r²SCAN run on titanium molybdenum nitride TiMoN₂ in No. 187, cell parameters taken from HfMoN₂ finished: product of resistivity and electron mean free path in the ab plane = 11.38 10⁻¹⁶ Ω m², ρλ along the c-axis = 15.05 10⁻¹⁶ Ω m²
r²SCAN run on niobium tungsten silicide NbWSi₄ in No. 65 finished: polycrystalline longitudinal sound velocity = 7.535 km/s, speed of sound (shear waves, polycrystal) = 4.746 km/s, elastic-constant Debye temperature TD = 645.5 K